| Compound | Space group | Functional | Result |
|---|---|---|---|
| orthorhombic ClMnO₂Sr | Cmcm, orthorhombic | r2SCAN | mean spins with what they induce (Mn) 3.94 μB |
| YAl8 | I4/mmm | r2SCAN | nearest neighbours (Al–Al) 2.73 Å; nearest neighbours (Y–Al) 3.02 Å |
| orthorhombic cesium cerium cadmium sulfide (CsCeCdS₃) | Cmcm, orthorhombic | r²SCAN+rVV10 | nearest neighbours (Cd–S) 2.49 Å; nearest neighbours (Ce–S) 2.87 Å; nearest neighbours (Cs–S) 3.51 Å |
| orthorhombic Cu₅Au₆Ga intermetallic | Immm, orthorhombic | r2SCAN | electrons per atom (filled shells, Cu 3d) 9.8; band centre from the Fermi level (filled shells, Cu 3d) -2.56 eV; electrons per atom (filled shells, Au 5d) 9.7; band centre from the Fermi level (filled shells, Au 5d) -4.95 eV; electrons per atom (filled shells, Ga 4s) 1.4; band centre from the Fermi level (filled shells, Ga 4s) -7.14 eV |
| rhombohedral potassium silver indium fluoride (K₂AgIn₃F₁₂) | R3̄m, rhombohedral | r2SCAN | formation energy -2.7 eV/atom |
| triclinic C₈H₁₅AlN₄O₈P₂ | P1̄, triclinic | r²SCAN+rVV10 | volume 9 Å³/atom |
| cubic barium bismuth magnesium oxide (Ba₄Bi₃MgO₁₂) | Im3̄m, cubic | r2SCAN | absorption of a small sphere in water (400 to 700 nm) 5.8 μm²/μm³; absorption of a small sphere in water (700 to 1350 nm) 3.2 μm²/μm³ |
| monoclinic Rh₂PtZn intermetallic | C2/m, monoclinic | r2SCAN | nearest neighbours (Rh–Zn) 2.67 Å; nearest neighbours (Rh–Pt) 2.69 Å |
| rhombohedral potassium thorium tungsten oxide (K₂ThW₃O₁₂) | R3̄m, rhombohedral | r2SCAN | nearest neighbours (W–O) 1.89 Å; nearest neighbours (Th–O) 2.31 Å; nearest neighbours (K–O) 2.76 Å |
| YGaF6 | C2/m | r²SCAN+rVV10 shifted to the HSE06 gap | refractive index at long wavelengths 1.49; electronic permittivity 2.22; refractive index at 589 nm 1.50; birefringence at long wavelengths 0.060; birefringence at 589 nm 0.062; Abbe number 98 |
| Ba2Co2AlF11 | P32 | r²SCAN+U | formation energy -3.4 eV/atom |
| monoclinic B₁₀Ba₂H₂Na₂O₁₉ | C2, monoclinic | r2SCAN | electrons per atom (filled shells, Ba 5p) 5.9; band centre from the valence band top (filled shells, Ba 5p) -10.30 eV; electrons per atom (filled shells, H 1s) 0.4; band centre from the valence band top (filled shells, H 1s) -7.40 eV; electrons per atom (filled shells, B 2p) 1.1; band centre from the valence band top (filled shells, B 2p) -5.51 eV |
| PaCr2B6 | Immm | r2SCAN | resistivity times mean free path along worst axis 20.4 ×10⁻¹⁶ Ω m² |
| rhombohedral ordered Ba₀.₂₅Ca₀.₇₅Mg₂ | R3m, rhombohedral | r2SCAN | mean Bader basin volume (Ba) 32.9 Å³; mean Bader basin volume (Ca) 18.7 Å³; mean Bader basin volume (Mg) 33.5 Å³ |
| monoclinic copper beryllium fluoride (CuBeF₅) | C2/c, monoclinic | r2SCAN | energy above hull 30 meV/atom; cohesive energy 4.15 eV/atom; density 3.58 g/cm³ |
| tetragonal CN₂V₆ | P4₂/mnm, tetragonal | r2SCAN | resistivity times mean free path along worst axis 11.7 ×10⁻¹⁶ Ω m²; spin polarisation of current -7 % |
| EuAg2SiSe4 | I222 | r²SCAN+rVV10 | nearest neighbours (Si–Se) 2.28 Å; nearest neighbours (Ag–Se) 2.61 Å; nearest neighbours (Eu–Se) 3.20 Å |
| RbMn(CN)3 | P21/c | r2SCAN | electrons per atom (filled shells, Rb 4p) 6.0; band centre from the valence band top (filled shells, Rb 4p) -11.04 eV; electrons per atom (filled shells, Mn 3d) 5.5; band centre from the valence band top (filled shells, Mn 3d) -2.34 eV; electrons per atom (filled shells, C 2p) 2.5; band centre from the valence band top (filled shells, C 2p) -4.77 eV |
| AgCoScCl6 | P-31c | HSE06 | calculated band gap 3.8 eV |
| rhombohedral zinc manganese tin oxide (ZnMn₂SnO₆) | R3, rhombohedral | r²SCAN+U shifted to the HSE06 gap | calculated onset above band gap 0.14 eV; onset of direct absorption at 10 per μm 1.81 eV; direct absorption at 589 nm 45 per μm; efficiency of an ideal solar cell 0.5 μm thick by direct absorption 26.5 % |
| tetragonal lanthanum copper silicide (LaCu₄Si₃) | P4/mmm, tetragonal | r2SCAN | permittivity at 633 nm (ε1) -1.1; permittivity at 633 nm (ε2) 8.4 |
| Cs2U2PuTe6 | C2/m | r²SCAN+rVV10 | mean Bader charge (Cs) 0.79 e; mean Bader charge (U) 1.77 e; mean Bader charge (Pu) 1.61 e; mean Bader charge (Te) -1.12 e |
| orthorhombic Cs₄Au₃Tl intermetallic | Pmm2, orthorhombic | r2SCAN | formation energy -0.3 eV/atom |
| YAg2CuF8 | P-1 | r2SCAN | formation energy -2.4 eV/atom |
| monoclinic cerium tantalate | - | r²SCAN+U | mean Bader basin volume (Ce) 17.5 Å³; mean Bader basin volume (Ta) 9.1 Å³; mean Bader basin volume (O) 13.6 Å³ |
| Li2AgZnF6 | P1 | r2SCAN | largest spin moment within a sphere 0.57 μB |
| monoclinic francium sodium iron chloride (FrNaFe₂Cl₈) | C2/m, monoclinic | r²SCAN+U+rVV10 | sizes of spin moments (with spin-orbit coupling, Fe) 3.90 μB; sizes of spin moments (with spin-orbit coupling, Cl) 0.14 μB |
| rhombohedral GdO₁₂Sb₅ | R3̄m, rhombohedral | r2SCAN | electron density of states mass 13 m_e; effective density of conduction states at 300 K 1.2e+21 per cm³; distance to the next conduction band of its spin 0.00 eV; distance to the conduction bottom of the other spin 0.10 eV; hole mass 2.0 m_e; hole density of states mass 6.0 m_e |
| orthorhombic potassium nickel telluride (K₂NiTe₂) | Immm, orthorhombic | HSE06 | calculated least direct gap 2.24 eV; calculated band gap with spin-orbit coupling 1.15 eV; calculated least direct gap with spin-orbit coupling 2.19 eV |
| monoclinic C₁₇H₁₇N₃O₂S | P2₁, monoclinic | r²SCAN+rVV10 | mean Bader basin volume (C) 11.1 Å³; mean Bader basin volume (H) 6.7 Å³; mean Bader basin volume (O) 18.4 Å³; mean Bader basin volume (N) 14.5 Å³; mean Bader basin volume (S) 7.0 Å³ |
| orthorhombic Ba₃GeS₅ | Pnma, orthorhombic | r²SCAN+rVV10 | elastic constant (C44) 21.2 GPa; elastic constant (C55) 20.8 GPa; elastic constant (C66) 21.6 GPa |
| tetragonal IrOPY | P4/nmm, tetragonal | r2SCAN | states at the Fermi level 0.22 per eV per atom |